[r2SCAN] Ca2Pd3AuGa4 (space group P-4m2): volume per atom = 19.2 Å³/atom